Simulation summary

When GePb2Si2C4Sn [P1, no. 1] (ε_[001] = -0.5%, uniaxial) is calculated with DFT-r2SCAN, the lowest optical phonon at the zone centre (negative if imaginary) is 89.08 cm⁻¹.
When BaSiO3 [Pm-3m] (on the lattice of SrSiO3) is calculated with DFT-PBEsol, the lowest optical phonon at the zone centre (negative if imaginary) is 304.4 cm⁻¹.
When CuAgZnTiS4 [I-4, no. 82] is calculated with DFT-r2SCAN, the lowest optical phonon at the zone centre (negative if imaginary) is 58.58 cm⁻¹.
We ran DFT-PBEsol on HfVSi2C4 [P3m1, no. 156] and found that its lowest optical phonon at the zone centre (negative if imaginary) is 64.01 cm⁻¹.